Computed values

compound	symmetry	case	functional	remark	result
α-cristobalite SiO2(101) surface with 4.9 single silanol groups/nm²	-	reaction O-Si(OEt)3* + H2O2 → O-Si(OEt)2(OOH)* + EtOH (co-reactant's ligand exchange; following O-H* + Si(OEt)4 → O-Si(OEt)3* + EtOH; the grafted Si is bonded to one O of the surface), 1.63 nm² cell	RPBE//r²SCAN+rVV10	r2SCAN+rVV10 missed its lab check on barriers; a lower path may exist	energy barrier, largest rise from a minimum to a saddle point 1.42 eV; transition-state energy relative to the separated reactants 1.32 eV; reverse barrier, largest rise from a minimum to a saddle 1.42 eV; overall barrier E_b (biggest climb from any state to a downstream state, up to and including desorption) 1.42 eV
B2H6 adsorbate on a clean GaN(10-10) substrate	-	coverage 1.01 per nm², intact	r²SCAN+rVV10	at best metastable, as a reacted form is lower in r2SCAN+rVV10	surface distortion energy 0.05 eV; deformation energy of the adsorbate 0.04 eV; interaction energy between the distorted adsorbate and distorted surface -0.80 eV; E_ads,nl (nonlocal dispersion part of the adsorption energy) -0.24 eV
wurtzite aluminum nitride	-	Li–Si complex (Li_Al–Si_Al), charge 0, spin 1/2, about C1 symmetry, nucleus: Al with 4 N at 1.87 to 1.91 Å, 1.89 Å from the atom with the most spin, the lower in isotropic coupling's size of 2 such	DD-PBE0 on HSE06 geometries	-	²⁷Al quadrupolar coupling constant 5.49 MHz; integrated spin magnetization in the atom's Voronoi volume -0.003 electrons
diamond-cubic Ge	Fd-3m	Si on Ge's site next to interstitial F, at the measured lattice, charge -1, C3v symmetry, local vibrational mode: the 2nd highest of 2, 2-fold degenerate	r2SCAN	the cell may be too small; may depend on the cell's size and k-points	²⁸Si→³⁰Si isotope shift of the harmonic frequency for the defect's Si atom -11.2 cm-1
NH3 adsorbed on Rh(111) precovered with 9.9 CO per nm²	-	1.01 nm² cell	rev-vdW-DF2	-	q_Bader(ads) 0.28 e; work function change upon adsorption, ΔΦ -0.42 eV; largest harmonic frequency of the adsorbed species 3381 cm-1
Ge vacancy near the SiO2/relaxed Si0.25Ge0.75(001) interface	-	3.3 Å into the Si0.25Ge0.75 from interface 2, at a site bonded to 3 Ge + 1 Si	HSE06	one site in one model; one charge is only metastable; a nearby site is lower; a lower state of another sort isn't counted; this method missed its lab check	E_t − E_v (-2/-3), a-SiO2 5.52 eV; trap depth below the conduction band of amorphous SiO2, -2/-3 transition 1.96 eV
Pt	Fm-3m	Be on Pt's site at the intrinsic stacking fault on (111)	PBEsol on r²SCAN geometries	not checked against measurements; a lower structure may be missing	E_seg at the site nearest the fault plane, negative for binding 0.068 eV; minimum segregation energy among sites near the fault, negative if attractive -0.023 eV
amorphous In-Ga-O with In:Ga = 3:1	-	O atom (of a hydroxyl; neighbours In at 2.18 Å (which has 6 O), In at 2.20 Å (5 O), In at 2.33 Å (6 O); H at 0.971 Å; 0.97 Å from the defect) at interstitial H (charge +1; as a hydroxyl; nearest metals In at 2.7 Å, In at 2.7 Å, In at 2.8 Å, Ga at 3.1 Å and In at 3.5 Å), 1 eV broadening, energy scale calibrated to ZnO's measured peak	LAK with a full core hole on r²SCAN geometries	not checked against measurements; a learned potential made the glass	oxygen K-edge photoabsorption cross section at peak 1 of 3 1.64 Mb; cross section at the 2nd of 3 maxima in the O K-edge NEXAFS 0.67 Mb; oxygen K-edge X-ray absorption cross section at peak 3 of 3 0.64 Mb
amorphous In-Ga-O with In:Ga = 1:2	-	O atom (bonded to 2 In and 1 Ga; 3.77 Å from the defect) at an O vacancy (charge +2; the missing O was bonded to 2 Ga; nearest metals Ga at 2.2 Å, Ga at 2.7 Å, Ga at 2.9 Å, In at 3.4 Å and In at 3.5 Å)	HSE06 on r²SCAN geometries	such values missed their lab check; a learned potential made the glass	¹⁷O quadrupole coupling constant (C_Q) 5.50 MHz
amorphous WSi2 with one W atom replaced by Sn	-	mean over sites	RPBE on r²SCAN geometries	not checked against measurements; a learned potential made the glass; sites were chosen for an easy hop of the host's atom	ΔE‡ for the hop into a neighboring W vacancy 0.74 eV
amorphous phase of In-Ga-Zn-O with 3:1:1 cation stoichiometry	-	O atom (bonded to 3 In at 2.04 to 2.10 Å), defect-free, quenched sample 6	r2SCAN	such values missed their lab check; a learned potential made the glass	¹⁷O quadrupole coupling constant (C_Q) 5.47 MHz; quadrupolar asymmetry parameter η_Q 0.21
surface step H2* + I* → HI* + H* over Si-terminated Mo5Si3(110)	-	-	r²SCAN+rVV10//rev-vdW-DF2	not checked against measurements	reaction energy for separately adsorbed reactants and products 0.92 eV